Simulation summary

We ran r²SCAN on LaMg4Cu2(310) surface [P42/mnm] and found that its work function is 3.4 eV.
When LaCo3Si2(101) surface [Imma] (nonmagnetic calculation) is calculated with r²SCAN, the work function is 3.9 eV.
We ran r²SCAN on CaMgPt2P2(11-1) surface [P-3m1] and found that its work function is 3.9 eV.
When the (112) surface of MnBe2Si [I-4m2] is calculated with r²SCAN, the work function is 4.5 eV.